crystal; symmetry; case; method; remark; result; expt.
Zr2CoS4; Cm, no. 8; -; GGA-PBEsol; -; "electronic DOS in a window of about ±0.2 eV centered on the Fermi energy 0.449 states/eV per atom; spin polarization P close to the Fermi level -32.75 %; largest local spin magnetic moment μ_spin 0.563 Bohr magnetons"; -
Mg3Y3Ir2Au (10-10); P-62m, no. 189; film 6.4 angstroms in thickness; r²SCAN; -; electronic DOS in a window of about ±0.2 eV centered on the Fermi energy 0.555 states/eV per atom; -
MgGa5 (100); C2/m, no. 12; film 9.1 angstroms in thickness; GGA-PBEsol; doubtful; electronic DOS in a window of about ±0.2 eV centered on the Fermi energy 0.306 states/eV per atom; -
Ca2YGa6; P6/mmm, no. 191; -; r²SCAN; doubtful; electronic DOS in a window of about ±0.2 eV centered on the Fermi energy 0.392 states/eV per atom; -
Fe5Co (11-20); P-3m1, no. 164; film 5.9 angstroms in thickness; vdW-DF2; -; "electronic DOS in a window of about ±0.2 eV centered on the Fermi energy 1.142 states/eV per atom; spin polarization P close to the Fermi level -20.01 %; largest local spin magnetic moment μ_spin 2.560 Bohr magnetons"; -
Ti6C2N (100); P42/mnm, no. 136; film 7.4 angstroms in thickness; GGA-PBEsol; -; electronic DOS in a window of about ±0.2 eV centered on the Fermi energy 0.855 states/eV per atom; -
U2PtC2 (110); I4/mmm, no. 139; film 7.4 angstroms in thickness; DFT-LDA; -; "electronic DOS in a window of about ±0.2 eV centered on the Fermi energy 2.071 states/eV per atom; spin polarization P close to the Fermi level 68.53 %; largest local spin magnetic moment μ_spin 1.096 Bohr magnetons"; -
Fe2Ni (001); Cmcm, no. 63; film 6.8 angstroms in thickness; GGA-PBEsol; -; "electronic DOS in a window of about ±0.2 eV centered on the Fermi energy 1.055 states/eV per atom; spin polarization P close to the Fermi level -59.91 %; largest local spin magnetic moment μ_spin 2.906 Bohr magnetons"; -
LaTi2Ga4; I4/mmm; (101) surface, 12.7 Å film; GGA-PBEsol; -; electronic DOS in a window of about ±0.2 eV centered on the Fermi energy 0.963 states/eV per atom; -
Co4AgSe8 (001); F-43m, no. 216; film 10.0 angstroms in thickness; HSE; -; electronic DOS in a window of about ±0.2 eV centered on the Fermi energy 0.347 states/eV per atom; -
Au6Cu5; Immm; (001) surface, 17.8 Å film; HSE; -; electronic DOS in a window of about ±0.2 eV centered on the Fermi energy 0.235 states/eV per atom; -
ThCr2Si2-type TbFe2Ge2 (100); -; film 5.9 angstroms in thickness; GGA-PBEsol; -; "electronic DOS in a window of about ±0.2 eV centered on the Fermi energy 2.052 states/eV per atom; spin polarization P close to the Fermi level -67.35 %; largest local spin magnetic moment μ_spin 5.849 Bohr magnetons"; -
CaScSb (100); I4/mmm, no. 139; film 8.9 angstroms in thickness; DFT-LDA; -; electronic DOS in a window of about ±0.2 eV centered on the Fermi energy 1.293 states/eV per atom; -
Ir2Co2NiAl5; -; film, in (110) orientation,, approximately 8 Å in thickness, {101}-oriented in the parent tetragonal frame, platinum in place of the outermost aluminum; r²SCAN; -; "electronic DOS in a window of about ±0.2 eV centered on the Fermi energy 0.443 states/eV per atom; spin polarization P close to the Fermi level -8.75 %; largest local spin magnetic moment μ_spin 1.706 Bohr magnetons"; -
Ti5TaRu6 (001); Immm, no. 71; film 6.5 angstroms in thickness; GGA-PBEsol; doubtful; electronic DOS in a window of about ±0.2 eV centered on the Fermi energy 0.743 states/eV per atom; -
FePt3; I4/mmm, no. 139; -; N12; -; "electronic DOS in a window of about ±0.2 eV centered on the Fermi energy 1.095 states/eV per atom; ⟨vF⟩ 2.749 10⁵ m/s; spin polarization P close to the Fermi level -21.99 %; largest local spin magnetic moment μ_spin 2.993 Bohr magnetons"; FePt3 (Pm-3m): ordered moment = 3.3 μB (for Fe)
MgSc2Pd4Sn; R-3m, no. 166; -; GGA-PBEsol; -; "electronic DOS in a window of about ±0.2 eV centered on the Fermi energy 0.396 states/eV per atom; Hill shear modulus 42.62 GPa; Hill-averaged Young's modulus 115.1 GPa; C11 202.8 GPa; C12 95.10 GPa; C13 87.26 GPa"; -
HfZrMo; -; film, in (100) orientation,, thickness ≈ 8 Å, Ti substituted for the outermost Zr; vdW-DF3-opt2; -; electronic DOS in a window of about ±0.2 eV centered on the Fermi energy 1.419 states/eV per atom; -
BaMg2AuZn (100); I4mm, no. 107; film 6.7 angstroms in thickness; HSE; doubtful; electronic DOS in a window of about ±0.2 eV centered on the Fermi energy 0.623 states/eV per atom; -
GaGe2Bi (110); I-42d, no. 122; film 8.5 angstroms in thickness; WC; -; electronic DOS in a window of about ±0.2 eV centered on the Fermi energy 0.226 states/eV per atom; -
Zr2Co3Al; P63/mmc; (10-10) surface, 8.7 Å film; GGA-PBEsol; -; electronic DOS in a window of about ±0.2 eV centered on the Fermi energy 1.099 states/eV per atom; -
Ti2TaNbC3 (11-20); R3m, no. 160; film 7.7 angstroms in thickness; SG4; -; electronic DOS in a window of about ±0.2 eV centered on the Fermi energy 0.559 states/eV per atom; -
Sr2IrGa2; C2/m, no. 12; -; GGA-PBEsol; -; "electronic DOS in a window of about ±0.2 eV centered on the Fermi energy 0.617 states/eV per atom; Hill shear modulus 18.63 GPa; Hill-averaged Young's modulus 49.44 GPa; Hill-averaged Poisson ratio 0.327; longitudinal wave speed cL in a polycrystal 3.269 km/s; polycrystalline shear wave velocity 1.657 km/s"; -
PtNb2Se6; C2/m, no. 12; isolated sheet, 1 ML; HSE06+D3(BJ); -; electronic DOS in a window of about ±0.2 eV centered on the Fermi energy 0.144 states/eV per atom; -
BaRh2Zn2; I4/mmm; (100) surface, 11.2 Å film; r²SCAN; doubtful; electronic DOS in a window of about ±0.2 eV centered on the Fermi energy 0.594 states/eV per atom; -
KYbS2; -; film, in (11-20) orientation,, thickness ≈ 8 Å, Na substituted for the outermost K; GGA-PBEsol; 4f levels left out; electronic DOS in a window of about ±0.2 eV centered on the Fermi energy 3.257 states/eV per atom; -
Pt3Pd2; -; film, in (110) orientation,, thickness ≈ 8 Å, indexed as {100} in the underlying cubic cell, Ni substituted for the outermost Pd; DFT-LDA; -; "electronic DOS in a window of about ±0.2 eV centered on the Fermi energy 1.942 states/eV per atom; spin polarization P close to the Fermi level -19.00 %; largest local spin magnetic moment μ_spin 0.752 Bohr magnetons"; -
Mo2PtPd6; C2/m, no. 12; -; r2SCAN-L; -; electronic DOS in a window of about ±0.2 eV centered on the Fermi energy 0.955 states/eV per atom; -
FeRhSe2; P-4m2, no. 115; -; r2SCAN+rVV10; -; "electronic DOS in a window of about ±0.2 eV centered on the Fermi energy 0.409 states/eV per atom; ⟨vF⟩ 4.237 10⁵ m/s"; -
ScSb; P63/mmc, no. 194; -; r2SCAN+SOC; -; electronic DOS in a window of about ±0.2 eV centered on the Fermi energy 0.173 states/eV per atom; -
Hf2TaNbGe2; Immm, no. 71; -; HSE03; -; electronic DOS in a window of about ±0.2 eV centered on the Fermi energy 0.364 states/eV per atom; -
ScHfZn2 (110); Fm-3m, no. 225; film 6.9 angstroms in thickness; DFT-LDA; -; electronic DOS in a window of about ±0.2 eV centered on the Fermi energy 1.044 states/eV per atom; -